* Zn3Y (#62): r2SCAN meta-GGA ħω_ph at 50% of cumulative ρ(77 K) 12 meV
* Zr4BN3 (#221): r2SCAN meta-GGA ħω_ph at 50% of cumulative ρ(77 K) 16 meV
* AgPdLa (#62): r2SCAN meta-GGA ħω_ph at 50% of cumulative ρ(77 K) 9.8 meV
* Cu8Rh (#139): r2SCAN meta-GGA ħω_ph at 50% of cumulative ρ(77 K) 16 meV
* Pd2SrGe2 (#139): r2SCAN meta-GGA ħω_ph at 50% of cumulative ρ(77 K) 6.8 meV
* HfPtAl (P-62m): PBEsol + SOC ħω_ph at 50% of cumulative ρ(77 K) 6.5 meV
* ZnIr2B2 (#139): r2SCAN meta-GGA ħω_ph at 50% of cumulative ρ(77 K) 13 meV
* Rh2YGeSi (#107): r2SCAN meta-GGA ħω_ph at 50% of cumulative ρ(77 K) 16 meV
* Rh5La2B4 (#69): r2SCAN meta-GGA ħω_ph at 50% of cumulative ρ(77 K) 13 meV
* In5ZnS8 (#216): r2SCAN meta-GGA ħω_ph at 50% of cumulative ρ(77 K) 7.1 meV
* Ti4GeSi7 (#24): r2SCAN meta-GGA ħω_ph at 50% of cumulative ρ(77 K) 25 meV
* Au5Ba (#191): r2SCAN meta-GGA ħω_ph at 50% of cumulative ρ(77 K) 5.7 meV
* Ti2AlC (R3m): r2SCAN meta-GGA ħω_ph at 50% of cumulative ρ(77 K) 26 meV
* MoW (#65): r2SCAN meta-GGA ħω_ph at 50% of cumulative ρ(77 K) 20 meV
* Rh2LaP2 (#129): r2SCAN meta-GGA ħω_ph at 50% of cumulative ρ(77 K) 15 meV
* Rh2ZnIn (P4/mmm): r2SCAN meta-GGA ħω_ph at 50% of cumulative ρ(77 K) 14 meV
* L12 Ir3Sc: PBEsol + SOC ħω_ph at 50% of cumulative ρ(77 K) 14 meV
* InAuZr6 (#200): PBEsol + SOC ħω_ph at 50% of cumulative ρ(77 K) 15 meV
* Rh9Y4Ge5 (#166): r2SCAN meta-GGA ħω_ph at 50% of cumulative ρ(77 K) 10 meV
* GaNb4C3 (#194): r2SCAN meta-GGA ħω_ph at 50% of cumulative ρ(77 K) 20 meV
* platinum silicide (PtSi) (#140): PBEsol + SOC ħω_ph at 50% of cumulative ρ(77 K) 9.0 meV
* SnAg3 (#44): r2SCAN meta-GGA ħω_ph at 50% of cumulative ρ(77 K) 7.9 meV
* RuTbSi (#62): r2SCAN meta-GGA ħω_ph at 50% of cumulative ρ(77 K) 13 meV
* In4NiSr (#63): r2SCAN meta-GGA ħω_ph at 50% of cumulative ρ(77 K) 9.2 meV